r2SCAN + T-matrix predicts that Ir on the C site (Ir_C) in 4H-SiC (polytype 4H, site C(k), defect charge -1, Ir off-site after relaxation) (remark: not checked against measurements; the defect's scattering is probably a little low; a charged defect's resonance can depend on the cell's size) has a frequency of the lowest phonon-scattering resonance, sharp or broad, determined from scattering phase shifts of 3.4 THz.